Simulation summary

## ordered SrMg0.8Zn0.2 (P4/mmm), Ga_{Zn} defect, site fraction 1/4
r2SCAN+SOC results
DOS within ~0.4 eV of EF: 0.798 states/eV per atom

## Cr2MoVO6 (R3), Vac_{Cr}^0 defect (site 1 of 2), supercell of 40 atoms
HSE06 results
DOS within ~0.4 eV of EF: 0.030 states/eV per atom
spin polarization near the Fermi level: -100 %
total spin magnetic moment of the cell: 4 μB
maximum site-projected spin moment: 2.480 μB